1. corundum (alumina), magnesium–silicon defect pair (MgAl–SiAl), charge -1, spin 1/2, about C1 symmetry, nucleus: Al with 6 O at 1.83 to 2.01 Å, 3.37 Å from the atom with the most spin: r2SCAN on HSE06 geometries (remark: this charge is never the stable one) quadrupole coupling eQVzz/h of ²⁷Al 2.38 MHz, net spin on the atom (in its Voronoi cell) 0.006 electrons
2. wurtzite AlN in P63mc, Li on Al's site next to S on N's site, charge +2, spin 3/2, about C3v symmetry, nucleus: Al with 4 N at 1.87 to 1.89 Å, 1.89 Å from the atom with the most spin, mean of 6 alike: PBEsol on HSE06 geometries (remark: the ground state is unsure; the sign means little, as η is near 1) quadrupole coupling eQVzz/h of ²⁷Al -3.18 MHz